Rh3PbGe2 in P21/c | DFT (PBEsol) | ρ_calc: 11.15 g/cm³ | density of states at the Fermi energy: 0.35 per eV per atom
zincblende HgSe | DFT (PBE) | ρ_calc: 7.57 g/cm³ | E_coh per atom: 1.61 eV atom⁻¹ | density of states at the Fermi energy: 0.01 per eV per atom [lab value: density = 8.25 g/cm³ (300 K), cohesive energy = 1.82 eV per atom (298 K)]
PoO2 in Fm-3m | r2SCAN meta-GGA | ρ_calc: 9.87 g/cm³ | E_coh per atom: 3.63 eV atom⁻¹ [lab value: density = 8.9 g/cm³ (cubic, 298 K)]
gamma′-Ni3Al, no spin | DFT (PBE) | formation enthalpy: -0.43 eV atom⁻¹ [lab value: Ni3Al (L1_2, Pm-3m): formation enthalpy = -36.6 kcal/mol, or -0.397 eV/atom]
Cu2Zn2S3 in P3m1 | r2SCAN meta-GGA | ρ_calc: 4.75 g/cm³ | decomposition energy (negative if stable): 142 meV atom⁻¹ | E_coh per atom: 3.31 eV atom⁻¹ | density of states at the Fermi energy: 0.03 per eV per atom
YZr2Mo6 in P-3m1 | DFT (PBE) | formation enthalpy: -0.05 eV atom⁻¹
HfO2: polar orthorhombic HfO2 with 1 O, 1 Si, 1 Y and 1 H added, and 2 Hf removed, in charge state −2, structure a1ccf3 | PBEsol | ΔE vs. initial structure: -0.29 eV
MgNi2Ga (3 3 1) in Fm-3m, no spin | r2SCAN meta-GGA | γ_surf: 1.50 J m-2
Na2ZrF6 in C2/c | r2SCAN meta-GGA | ρ_calc: 3.60 g/cm³ | decomposition energy (negative if stable): 8 meV atom⁻¹ | E_coh per atom: 5.09 eV atom⁻¹
Ru: the Ru(0001) surface with 3 N and 2 H added, structure 9309a4 | r2SCAN meta-GGA | ΔE vs. initial structure: -0.19 eV
BCl3 at a temperature of 150 °C | B3LYP-D3(BJ) | energy change for the reaction on oxide: -0.72 eV
gasparite-(La) (LaAsO4) | r²SCAN+rVV10 | hole effective mass in the heaviest direction: 7.28 m_e | splitting between the top two valence bands at the VBM: 0.35 eV | smallest vertical gap to the next band up among states near the conduction band edge: 0.39 eV | minimum VB1–VB2 splitting over states near the VBM: 0.09 eV | magnitude of the exchange splitting of the conduction band edge: 0.00 eV | abs(Ev↑ − Ev↓): 0.00 eV
Os2GaB in Amm2 | r2SCAN meta-GGA | magnetization M: 0.00 μB/atom
NpSb2 in Cmce | r2SCAN meta-GGA | ρ_calc: 9.23 g/cm³ | decomposition energy (negative if stable): -68 meV atom⁻¹ | E_coh per atom: 3.89 eV atom⁻¹ | density of states at the Fermi energy: 0.26 per eV per atom
Ti2NbC3 (10-12) in P-3m1 | RPBE | H adsorption energy (RPBE): -0.23 eV | ΔE_OH* (RPBE): 0.09 eV | H adsorption energy minus OH adsorption energy (RPBE): -0.32 eV
half-Heusler ZrCoSb (1 1 0) in F-43m | learned potential, on a structure that it relaxed and DFT didn't | C adsorption energy from a machine-learned potential (structure relaxed with the same potential): 2.67 eV | adsorption energy E_ads of CH3 (structure optimized and energy computed with a machine-learning interatomic potential): -0.47 eV | ΔE_C* − ΔE_CH3* (ML potential, structure optimized with the same potential): 3.14 eV